Computed values

the reaction Al(N(CH3)2)2Cl* → Al(N(CH3)2)2* + Cl* on Al-terminated Al3Ti(110) by harmonic transition-state theory on RPBE//rev-vdW-DF2 → log₁₀ of the forward rate constant k_f (s⁻¹) at 200 °C 9.1, log₁₀ of the forward rate constant k_f (s⁻¹) at 300 °C 9.8, log₁₀ of the forward rate constant k_f (s⁻¹) at 400 °C 10.3, log10 of the reverse reaction rate per site in s⁻¹ at unit coverages and 300 °C 10.1, log10 of the reactive sticking coefficient at 300 °C -0.1